Simulation summary

1. trigonal nickel iridium oxide (NiIr2O6) (P321): HSE calculated Eg 0.00 eV
2. SrCaAg2Bi2 (P3m1): r2SCAN+rVV10 Vzz at the Sr nucleus 0.64 ×10²¹ V/m², EFG asymmetry (Sr) 0.00, absolute value of the nuclear quadrupole coupling constant of strontium 4.73 MHz, highest nuclear quadrupole resonance frequency of strontium 0.788 MHz, Vzz at the Ca nucleus 0.48 ×10²¹ V/m², EFG asymmetry (Ca) 0.00
3. cubic rubidium sodium neptunium oxide (Rb4NaNp3O12) (Im-3m): r²SCAN formation energy relative to the convex hull 0.0 meV/atom, energy of cohesion 5.27 eV per atom, ρ_calc 6.49 g/cc, formation energy per atom including spin-orbit coupling -2.748 eV per atom
4. perovskite Mn2FeSbO6: r2SCAN+U hole eff. mass (13° from a) 7.2 m_e, hole effective mass at 13° from the normal to the ab plane 15 m_e, hole effective mass along the b axis 16 m_e